DFT results

At the GGA-PBE level, a neutral O vacancy in LiCuO (Cmme) (24-atom cell, from the pure elements) shows an E_f of 3.96 eV.
At the GGA-PBEsol level, a neutral S-on-Te antisite in Mg4SSe2Te (Cm) (32-atom cell, from the pure elements) shows an E_f of -1.16 eV.
At the rVV10 level, a neutral missing W atom in hexagonal NbWSe4 (P-6m2, hexagonal) (vs. pure elements, 24 atoms/cell) shows an E_f of 3.92 eV.
At the BLYP level, a neutral missing Ba atom (site 2 of 2) in 4H-BaMnO3 (vs. pure elements, 40 atoms/cell) (remark: not the ground state; doubtful: it includes the strain energy of another functional's geometry) shows an E_f of 7.72 eV.
According to GGA-PBE, neutral interstitial O in 2H-WS2 (P6_3/mmc, hexagonal) (24-atom supercell at +2% equibiaxial strain parallel to (0001), W-rich growth conditions) (remark: doubtful: it includes the strain energy of another functional's geometry) has an E_f of 0.42 eV.
According to SevenNet-0 (machine-learned potential), a neutral Cu interstitial in VSnSe4 (P2/m) (24-atom cell, from the pure elements) (remark: doubtful: it includes the strain energy of another functional's geometry) has an E_f of 0.24 eV.
At the MACE-MPA-0 (machine-learned potential) level, a neutral missing O atom (3-fold site) in rhombohedral KCuNb2O6 (R32, rhombohedral) (vs. pure elements, 40 atoms/cell) shows an E_f of 3.53 eV.
At the GGA-PBEsol level, a neutral Se vacancy (site 4 of 4) in TaNb3Se8 (P2/m) (24-atom cell, from the pure elements) shows an E_f of 3.06 eV.
At the GGA-PBE level, a neutral O vacancy (site 1 of 3) in θ-Al2O3 (C2/m) (30-atom cell, Al-rich) (remark: doubtful: it includes the strain energy of another functional's geometry) shows an E_f of 1.33 eV.
According to MACE-MPA-0 (machine-learned potential), a neutral native O interstitial in tetragonal K2TaNbO6 (P4/mmm, tetragonal) (vs. pure elements, 30 atoms/cell) has an E_f of 4.05 eV.
According to GGA-PBEsol, a neutral Y-on-Sc antisite defect in trigonal YScAlN3 (P3m1, trigonal) (vs. pure elements, 24 atoms/cell) (remark: doubtful: it includes the strain energy of another functional's geometry) has an E_f of 0.69 eV.
According to r²SCAN, a neutral single vacancy (site 3 of 3) in open-framework Si (Si24) (Cmcm, orthorhombic) (vs. pure elements, 36 atoms/cell) (remark: doubtful: it includes the strain energy of another functional's geometry) has an E_f of 3.83 eV.
According to GGA-PBE, a neutral missing O atom in cubic Zn4S3O (P-43m, cubic) (vs. pure elements, 32 atoms/cell) has an E_f of 4.06 eV.
According to r2SCAN+rVV10, a neutral Se-on-Te antisite defect in a sheet of WSeTe (+1.2% in-plane biaxial strain, 36-atom supercell, referenced to the pure elements) (remark: doubtful: it includes the strain energy of another functional's geometry) has an E_f of -0.92 eV.
According to GGA-PBEsol, a neutral Ge-on-Si antisite defect (site 1 of 2) in orthorhombic Si2CGe (Pmc2_1, orthorhombic) (vs. pure elements, 32 atoms/cell) (remark: doubtful: it includes the strain energy of another functional's geometry) has an E_f of 0.68 eV.
At the SevenNet-0 (machine-learned potential) level, a neutral missing Mg atom (site 3 of 4) in trigonal Mg4SeTe3 (P3m1, trigonal) (biaxially strained by -1% in the (0001) plane (ordered-cell indices), supercell of 32 atoms, chemical potentials of the pure elements) shows an E_f of 3.11 eV.
According to DFT-LDA, a neutral N interstitial in GaAl3N4 (Pm) (32-atom cell, from the pure elements) (remark: doubtful: it includes the strain energy of another functional's geometry) has an E_f of 3.79 eV.
According to r²SCAN, a neutral native La interstitial in hexagonal La2O3 (P-3m1, trigonal) (30-atom simulation cell, O-rich chemical potentials) has an E_f of 14.42 eV.
According to GGA-PBE, a neutral missing N atom (next to 2 Mo and 4 W) in orthorhombic WMoN2 (Pmm2, orthorhombic) (vs. pure elements, 32 atoms/cell) has an E_f of -0.06 eV.
At the r²SCAN level, a neutral missing Li atom (11-fold site) in rhombohedral Li2Si (R-3m, rhombohedral) (24-atom simulation cell, Si-rich chemical potentials) shows an E_f of 0.83 eV.
At the PET-OMat-S (machine-learned potential) level, a neutral Ti-on-Nb antisite defect in orthorhombic TiNbSi4 (F222, orthorhombic) (vs. pure elements, 36 atoms/cell) shows an E_f of 0.02 eV.
According to LAK, a neutral Hg-on-Cd antisite defect (site 2 of 4) in orthorhombic Cd4HgSe2Te3 (Imm2, orthorhombic) (vs. pure elements, 30 atoms/cell) (remark: doubtful: it includes the strain energy of another functional's geometry) has an E_f of 1.39 eV.
At the GGA-PBEsol level, a neutral Ru-on-Ti antisite (site 2 of 2) in Ti2TaNbRu4 (P4/mmm) (32-atom cell, from the pure elements) shows an E_f of 1.44 eV.
At the r²SCAN level, a neutral Si-on-C antisite defect (site 1 of 2) in trigonal Si6Sn3GeC2 (P3, trigonal) (vs. pure elements, 36 atoms/cell) shows an E_f of 0.23 eV.
At the PET-OMat-S (machine-learned potential) level, a neutral Se-on-Sn antisite defect (next to 3 S and 3 Se) in trigonal HfSn2S4Se2 (P3m1, trigonal) (vs. pure elements, 36 atoms/cell) (remark: doubtful: it includes the strain energy of another functional's geometry) shows an E_f of 1.66 eV.
According to GGA-PBE, a neutral missing N atom (next to 3 Si) in tetragonal HfSi5N8 (I-4, tetragonal) (vs. pure elements, 28 atoms/cell) (remark: doubtful: it includes the strain energy of another functional's geometry) has an E_f of 4.60 eV.
At the PET-OMat-S (machine-learned potential) level, a neutral Nb-on-Hf antisite defect (site 2 of 2) in rhombohedral Hf3Nb2CN4 (R-3m, rhombohedral) (vs. pure elements, 40 atoms/cell) shows an E_f of 1.62 eV.
According to PBE+D3, a neutral H interstitial in wurtzite CdTe (P63mc) (36-atom cell, Te-rich) (remark: doubtful) has an E_f of 1.84 eV.
According to rev-vdW-DF2, a neutral As-on-Ge antisite defect (site 2 of 2) in trigonal Ge2SbAsTe5 (P3m1, trigonal) (vs. pure elements, 36 atoms/cell) has an E_f of 0.69 eV.
At the GGA-PBEsol level, a neutral Al-on-Sb antisite defect (site 1 of 5) in triclinic AlSb (P1, triclinic) (30-atom simulation cell, Sb-rich chemical potentials) shows an E_f of 0.40 eV.
At the GGA-PBE level, a neutral Nb-on-Ta antisite in Ta2NbC3 (P-3m1) (24-atom cell, from the pure elements) (remark: doubtful: it includes the strain energy of another functional's geometry) shows an E_f of 0.03 eV.
According to GGA-PBE, a neutral Ta-on-Zr antisite in ZrTa2C3 (P-3m1) (24-atom cell, from the pure elements) has an E_f of 0.78 eV.